| compound | system | method | remark | result |
|---|---|---|---|---|
| the reaction Si2H6* → SiH3SiH2* + H* on Ni/Si-terminated NiSi(111) precovered with 2.6 Si per nm² | 1.16 nm² cell | harmonic transition-state theory on r2SCAN+rVV10//rev-vdW-DF2 | the same calculation in rev-vdW-DF2 missed its lab check on clean surfaces' barriers | log10 of the forward rate constant in s⁻¹ at 200 °C 9.3; log10 of the forward rate constant in s⁻¹ at 300 °C 9.7; log10 of the forward rate constant in s⁻¹ at 400 °C 9.9; lg(k_rev/s⁻¹) at 300 °C, site-normalised, unit coverages 2.2; log10 of the reactive sticking probability at 300 °C -2.4 |
| reaction CHCHCCH* + O* → CHCCHC* + OH* on the Ru(10-11) surface | - | harmonic transition-state theory on rev-vdW-DF2 | this method missed its lab check on barriers | log10(k_f/s⁻¹) at 200 °C, per site at unit coverages -0.7; log10(k_f/s⁻¹) at 300 °C, per site at unit coverages 1.8; log10(k_f/s⁻¹) at 400 °C, per site at unit coverages 3.5; lg(k_rev/s⁻¹) at 300 °C, site-normalised, unit coverages 3.8 |
| the reaction CH3C(O)2CHC(CH3)O* → CH3C(CH)O* + CH3C(O)O* on Cu(111) | - | harmonic transition-state theory on rev-vdW-DF2 | this method missed its lab check on barriers | log10 of the forward rate constant in s⁻¹ at 200 °C 9.5; log10 of the forward rate constant in s⁻¹ at 300 °C 10.2; log10 of the forward rate constant in s⁻¹ at 400 °C 10.8; lg(k_rev/s⁻¹) at 300 °C, site-normalised, unit coverages 0.4 |
| reaction CHCHC* → CHC* + CH* on Si/Ti-terminated C54-TiSi2(131) (axes a < b < c) | - | harmonic transition-state theory on RPBE//rev-vdW-DF2 | - | log10 of the forward rate constant in s⁻¹ at 200 °C 1.2; log10 of the forward rate constant in s⁻¹ at 300 °C 3.3; log10 of the forward rate constant in s⁻¹ at 400 °C 4.8; lg(k_rev/s⁻¹) at 300 °C, site-normalised, unit coverages 4.9 |
| MoO2Cl2(ads) → MoOCl2(ads) + O(ads) on Mo(110) at a NH precoverage of 10.7 nm⁻² | 1.12 nm² surface supercell | harmonic transition-state theory on RPBE//rev-vdW-DF2 | the layer rearranges into a higher form than its reference, and a lower one may exist; may be too fast, as any rise to the separated fragments isn't counted | log10 of the forward rate constant in s⁻¹ at 200 °C 4.7; log10 of the forward rate constant in s⁻¹ at 300 °C 6.2; log10 of the forward rate constant in s⁻¹ at 400 °C 7.2; log10 γ (reaction probability per gas-phase collision with the surface, no blocking by the layer, 300 °C) -8.9 |
| CH3OH* → CH3O* + H* on the Al-terminated RuAl(100) surface | - | harmonic transition-state theory on rev-vdW-DF2 | this method missed its lab check on barriers | log10 of the forward rate constant in s⁻¹ at 200 °C 10.9; log10 of the forward rate constant in s⁻¹ at 300 °C 11.2; log10 of the forward rate constant in s⁻¹ at 400 °C 11.4; lg(k_rev/s⁻¹) at 300 °C, site-normalised, unit coverages 2.3; log10 of the reactive sticking probability at 300 °C 0.0 |
| reaction Ir(CH2CHCHCH2)* + O* → Ir(CH2CHCCH2)* + OH* on the Ir(211) surface | - | harmonic transition-state theory on rev-vdW-DF2 | this method missed its lab check on barriers | log10(k_f/s⁻¹) at 200 °C, per site at unit coverages -5.7; log10(k_f/s⁻¹) at 300 °C, per site at unit coverages -2.4; log10(k_f/s⁻¹) at 400 °C, per site at unit coverages -0.1; lg(k_rev/s⁻¹) at 300 °C, site-normalised, unit coverages 1.3 |
| the reaction CHCHCHCCCH* → CHCHCHCC* + CH* on Si-terminated hexagonal MoSi2(10-11) | - | harmonic transition-state theory on r2SCAN+rVV10//rev-vdW-DF2 | the same calculation in rev-vdW-DF2 missed its lab check on barriers | log10 of the forward rate constant in s⁻¹ at 200 °C -2.4; log10 of the forward rate constant in s⁻¹ at 300 °C 0.3; log10 of the forward rate constant in s⁻¹ at 400 °C 2.3; lg(k_rev/s⁻¹) at 300 °C, site-normalised, unit coverages -3.4 |
| Mo(OH)Cl4* → MoOCl4* + H* on the Si-terminated Mo3Si(110) surface | - | harmonic transition-state theory on r2SCAN+rVV10//rev-vdW-DF2 | the same calculation in rev-vdW-DF2 missed its lab check on barriers | log10 of the forward rate constant in s⁻¹ at 200 °C 1.3; log10 of the forward rate constant in s⁻¹ at 300 °C 3.3; log10 of the forward rate constant in s⁻¹ at 400 °C 4.7; lg(k_rev/s⁻¹) at 300 °C, site-normalised, unit coverages 4.7 |
| conversion of Ta(NH)Br4* + H* to Ta(NH)Br3* + HBr* on the N termination of ε-TaN(10-11) | - | harmonic transition-state theory on rev-vdW-DF2 | this method missed its lab check on barriers; only an estimate, as no saddle converged | log10(k_f/s⁻¹) at 200 °C, per site at unit coverages -4.6; log10(k_f/s⁻¹) at 300 °C, per site at unit coverages -1.6; log10(k_f/s⁻¹) at 400 °C, per site at unit coverages 0.5; lg(k_rev/s⁻¹) at 300 °C, site-normalised, unit coverages 11.3 |
| reaction chain-C6* → CCCC* + C2* on Al-terminated γ-TiAl(110) | chain-C6: a chain of bare carbon atoms | harmonic transition-state theory on r2SCAN+rVV10//rev-vdW-DF2 | the same calculation in rev-vdW-DF2 missed its lab check on barriers; the slab's lower magnetic state isn't used | log10 of the forward rate constant in s⁻¹ at 200 °C 2.0; log10 of the forward rate constant in s⁻¹ at 300 °C 4.0; log10 of the forward rate constant in s⁻¹ at 400 °C 5.4; lg(k_rev/s⁻¹) at 300 °C, site-normalised, unit coverages 8.7 |
| splitting of SiHOC(CH3)(CHC(CH3)(O))* on Rh(211) into co-product adsorbates acetylacetonate (acac*) and SiH* | acac: acetylacetonate | harmonic transition-state theory on RPBE//rev-vdW-DF2 | a bond is so stretched that an adsorbate may be little more than its pieces | log10 of the forward rate constant in s⁻¹ at 200 °C 11.8; log10 of the forward rate constant in s⁻¹ at 300 °C 12.0; log10 of the forward rate constant in s⁻¹ at 400 °C 12.1 |
| bond-breaking step that turns adsorbed Al(C2H5)2Cl into adsorbed Al(C2H5)2 plus chlorine adatom on Al/Ni-terminated NiAl(110) | - | harmonic transition-state theory on RPBE//rev-vdW-DF2 | no saddle was found on the path | log10 of the forward rate constant in s⁻¹ at 200 °C 10.0; log10 of the forward rate constant in s⁻¹ at 300 °C 10.7; log10 of the forward rate constant in s⁻¹ at 400 °C 11.2; lg(k_rev/s⁻¹) at 300 °C, site-normalised, unit coverages 12.2; log10 of the reactive sticking probability at 300 °C -5.3 |
| bond-breaking step that turns adsorbed CH3CCHC(CH2)O into adsorbed CH3CCHCCH2 plus oxygen adatom on Co/Si-terminated CoSi(100) | - | harmonic transition-state theory on r2SCAN+rVV10//rev-vdW-DF2 | the same calculation in rev-vdW-DF2 missed its lab check on barriers; the slab's lower magnetic state isn't used | log10 of the forward rate constant in s⁻¹ at 200 °C 4.1; log10 of the forward rate constant in s⁻¹ at 300 °C 5.6; log10 of the forward rate constant in s⁻¹ at 400 °C 6.6; lg(k_rev/s⁻¹) at 300 °C, site-normalised, unit coverages -0.6 |
| dissociation of adsorbed C2H4 into adsorbed CH2CH and H on W(110) | - | harmonic transition-state theory on r2SCAN+rVV10//rev-vdW-DF2 | the same calculation in rev-vdW-DF2 missed its lab check on barriers | log10 of the forward rate constant in s⁻¹ at 200 °C 10.8; log10 of the forward rate constant in s⁻¹ at 300 °C 11.3; log10 of the forward rate constant in s⁻¹ at 400 °C 11.6; lg(k_rev/s⁻¹) at 300 °C, site-normalised, unit coverages 3.7; log10 of the reactive sticking probability at 300 °C 0.0 |
| the reaction Cu(hfac)(vtms)* → Cu(CF3C(O)CC(CF3)O)(vtms)* + H* on Al-terminated θ-CuAl2(001) precovered with 15.9 Al per nm² | 1.83 nm² cell, hfac: hexafluoroacetylacetonate, vtms: vinyltrimethylsilane, SiC5H12 | harmonic transition-state theory on RPBE//rev-vdW-DF2 | the surface itself rearranges; a bond is so stretched that an adsorbate may be little more than its pieces; an adsorbed state may be short-lived; it may split as it lands; the barrier may be far too high, as the path may not begin at the reactant's lowest pose; may be too fast, as any rise to the separated fragments isn't counted | log10 of the forward rate constant in s⁻¹ at 200 °C -6.8; log10 of the forward rate constant in s⁻¹ at 300 °C -3.1; log10 of the forward rate constant in s⁻¹ at 400 °C -0.6 |